Computed values

r2SCAN meta-GGA run on monoclinic InGa4Al3N8 [Cm, #8], under uniaxial strain of +1% in the [001] direction finished: hole mass (harmonic mean over directions) = 0.705 m_e
PET-OMat-S (machine-learned potential) run on trigonal MnHgSSe [P3m1, #156], at a pressure of 2 GPa finished: volume = 25.4 Å³ per atom
PET-OMAD-S+D3(BJ) (machine-learned potential) run on monoclinic MgHg3Sn2Se8 [C2, #5] finished: formation energy = -0.36 eV per atom
DFT (PBEsol) run on SnGe9 [Imm2] finished: volume = 23.9 Å³ per atom